We ran r²SCAN+rVV10 on Cs$_{2}$GeSe$_{3}$ [C2/m, #12] and found that its energy above hull is 0.0 meV/atom, its cohesive energy is 3.36 eV/atom and its density is 4.31 g/cm³. When Cs2GeSe3 (monoclinic) is measured, the density is 4.232 g/cm³ (single crystal, calculated from X-ray cell).